DFT results

Formula; Case; Method; Remark; Result
interstitial-type H defect near the boundary of non-crystalline ZrO₂ on non-crystalline Al₂O₃; within amorphous Al₂O₃, 1.7 Å off interface 1, attached to 1 O in charge state q = +1, to 1 Al in charge state q = -1; HSE06 hybrid DFT; "one site in one model; a metastable level; the H stays a proton, with its electrons on the stack's own atoms; this method missed its lab check"; "vertical level above valence band of amorphous ZrO2 (charge 0 to +1) 3.56 eV; relaxation energy after the vertical transition (charge 0 to +1) 1.03 eV; mass-weighted displacement ΔQ between the charge states (+1/0) 3.5 amu^½ Å"
an O vacancy near the interface of amorphous ZrO2 on amorphous SiO2; 0.3 Å into the amorphous ZrO2 from interface 1, at a site bonded to 1 Si + 1 Zr; HSE06 hybrid DFT; "one site in one model; a metastable level; this method missed its lab check"; "vertical level above valence band of amorphous ZrO2 (charge +1 to 0) 4.20 eV; relaxation energy after the vertical transition (charge +1 to 0) 1.72 eV; vertical level above valence band of amorphous ZrO2 (charge 0 to +1) 0.92 eV; relaxation energy after the vertical transition (charge 0 to +1) 1.56 eV; mass-weighted displacement ΔQ between the charge states (+1/0) 3.9 amu^½ Å"